Calculated properties

B11 TiAu in P4/nmm
functional: PBEsol+DMFT
largest long-lived d-shell local moment in the paramagnetic state: 0.093 Bohr magnetons
largest instantaneous d-shell moment m_inst: 1.658 Bohr magnetons
m*/m_band: 1.153